{"compound": "Sb2Te3", "space_group": "R-3m", "system": "-2% biaxial strain in the (0001) plane", "method": "PET-MAD-S 1.6+D3(BJ) (machine-learned potential)", "strain energy [meV per atom]": 5.386, "average in-plane stress (σ_xx + σ_yy)/2 (tensile > 0) [GPa]": -1.381}
{"compound": "ordered WS1.75Se0.25", "space_group": "P3m1", "system": "at p = 1 GPa", "method": "PBE+D3(BJ)", "electron band mass [m_e]": 0.52}
{"compound": "MgMnO2", "space_group": "P3m1", "method": "PET-OMat-S (machine-learned potential)", "remark": "not the ground state", "second-order elastic constant C44 [GPa]": 37.64}
{"compound": "paraelectric LiTaO3", "system": "at p = 4 GPa", "method": "HSE06@PBE", "calculated direct gap E_g,dir [eV]": 5.275, "lab value": "LiTaO3 (R3c) at ambient pressure: smallest direct gap = 4.9 eV (298 K)"}
{"compound": "wurtzite LiF", "space_group": "P6_3mc", "system": "ε_biax = +1% in the (0001) plane", "method": "PBE0@PBE", "calculated bandgap energy [eV]": 10.56, "lab value": "unstrained LiF (rock salt, Fm-3m): band gap = 13.7 eV (mostly low-temperature values)"}
{"compound": "In2GaAl3N6", "space_group": "Cm", "system": "+1.5% biaxial strain in the (001) plane", "method": "HSE06@PBE", "calculated bandgap energy [eV]": 2.80}
{"compound": "Cs2PbHgBr6", "space_group": "P4/mmm", "method": "SevenNet-0 (machine-learned potential)", "volume [Å³/atom]": 40.1}
{"compound": "Ga2AlAs3", "space_group": "I-4m2", "system": "ε_biax = +2% in the (001) plane", "method": "PBEsol+D3(BJ)", "volume [Å³/atom]": 22.8}